DFT results

1. 4H-SiC, (B_C–Cl_C) defect complex, 4H polytype, charge -1, spin 1/2, on the hexagonal site of C and the quasi-cubic site of C, about C1 symmetry, nucleus: Si with 3 C at 1.83 to 1.84 Å, 1 Cl at 2.45 Å and 3 Si at 2.64 to 2.65 Å, with the most spin: DD-PBE0 on HSE06 geometries (remark: the isotropic part lacks core polarization) isotropic hyperfine constant a(²⁹Si) -130 MHz, A_dip(²⁹Si) (A∥ = A_iso + 2A_dip) -43.2 MHz
2. zinc blende Si0.5Ge0.5 (space group F-43m, cubic), Hg_Si defect, an ordered alloy, charge -1, spin 1/2, about Cs symmetry, nucleus: Si with 4 Ge at 2.39 to 2.41 Å, 6.15 Å from the atom with the most spin, mean of 2 alike: HSE (remark: sensitive to the k-mesh; the isotropic part lacks core polarization) isotropic hyperfine constant a(²⁹Si) -13.6 MHz, A_dip(²⁹Si) (A∥ = A_iso + 2A_dip) -3.87 MHz
3. Si2N2O (space group Cmc21, orthorhombic), (C_N–N_O) defect complex, charge +1, spin 1/2, about C1 symmetry, nucleus: Si with 1 O at 1.61 Å, 2 N at 1.72 to 1.73 Å and 1 C at 1.89 Å, 2.93 Å from the atom with the most spin: r2SCAN on HSE06 geometries (remark: the isotropic part lacks core polarization) isotropic hyperfine constant a(²⁹Si) -39.3 MHz, A_dip(²⁹Si) (A∥ = A_iso + 2A_dip) -5.87 MHz
4. β-Si3N4 (space group P63/m), Pd on Si's site, charge -3, spin 1/2, about C1 symmetry, nucleus: Si with 4 N at 1.65 to 1.77 Å, 3.22 Å from the atom with the most spin: PBEsol on HSE06 geometries (remark: the isotropic part lacks core polarization) isotropic hyperfine constant a(²⁹Si) 5.76 MHz, A_dip(²⁹Si) (A∥ = A_iso + 2A_dip) -1.33 MHz
5. Si-I, (V_Si–Li_i) defect complex, charge +1, spin 1, about C3v symmetry, nucleus: Si with 3 Si at 2.35 to 2.36 Å, 3.93 Å from the atom with the most spin: DD-PBE0 on HSE06 geometries (remark: rough, as it's sensitive to the k-mesh; the isotropic part lacks core polarization) isotropic hyperfine constant a(²⁹Si) 4.64 MHz, A_dip(²⁹Si) (A∥ = A_iso + 2A_dip) 5.10 MHz
6. HfSiO4 (space group I41/amd), N on O's site next to N on O's site, charge +1, spin 1/2, about C1 symmetry, nucleus: Si with 3 O at 1.62 Å and 1 N at 1.76 Å, 2.56 Å from the atom with the most spin: HSE (remark: a lower, rearranged state exists; the isotropic part lacks core polarization) isotropic hyperfine constant a(²⁹Si) -62.3 MHz, A_dip(²⁹Si) (A∥ = A_iso + 2A_dip) -6.65 MHz
7. ZrSiO4 (space group I41/amd), F on O's site next to interstitial H, charge +1, spin 1/2, about C1 symmetry, nucleus: Si with 4 O at 1.60 to 1.73 Å, 3.11 Å from the atom with the most spin: PBEsol on HSE06 geometries (remark: this charge is never the stable one; the isotropic part lacks core polarization) isotropic hyperfine constant a(²⁹Si) -2.64 MHz, A_dip(²⁹Si) (A∥ = A_iso + 2A_dip) -0.23 MHz
8. low quartz (SiO2), (C_Si–S_O) defect complex, charge -1, spin 1/2, about C1 symmetry, nucleus: Si with 4 O at 1.60 to 1.62 Å, 2.92 Å from the atom with the most spin: r2SCAN on HSE06 geometries (remark: a lower, rearranged state exists; the isotropic part lacks core polarization) isotropic hyperfine constant a(²⁹Si) -37.1 MHz, A_dip(²⁹Si) (A∥ = A_iso + 2A_dip) -3.20 MHz